- Hf5Pb in Cmmm: r2SCAN theoretical band-gap energy 0.00 eV
- BaNiF6 in R-3m, +4.5% biaxial strain in the (0001) plane, other dimensions held: HSE06 theoretical band-gap energy 4.05 eV
- CsRb3Cu2Sn2 in Pm, +1% biaxial strain in the (010) plane: HSE06 theoretical band-gap energy 0.00 eV
- tetragonal CdHgSn2S4 in I-42m: r2SCAN theoretical band-gap energy 0.41 eV
- trigonal GaBN2 in P3m1, under biaxial strain of -2% in the (0001) plane: GW (G0W0@r²SCAN) theoretical band-gap energy 4.78 eV
- orthorhombic Zn4S2SeTe in Ama2: HSE06 theoretical band-gap energy 1.66 eV
- tetragonal ZrVCu2Ga4 in P4mm, -3% [100] uniaxial strain: HSE06 theoretical band-gap energy 0.00 eV
- monoclinic WMo3 in P2/m: WC theoretical band-gap energy 0.00 eV
- GeBiSbSe4 in Pm, Pm order with 67% unlike pairs: r²SCAN+rVV10 theoretical band-gap energy 0.30 eV
- rhombohedral DyAgSe2 in R-3m: HSE06 (remark: doubtful: the run may have ended in a false, metastable or unconverged electronic or spin state) theoretical band-gap energy 0.00 eV
- monoclinic C12H14N4O2 in P21/c, under an applied pressure of 1.5 GPa: r²SCANh theoretical band-gap energy 4.00 eV
- orthorhombic MgTi2O4 in Cmcm, (001) biaxial strain, ε∥ = +3%, ε⊥ = 0: LDA theoretical band-gap energy 0.00 eV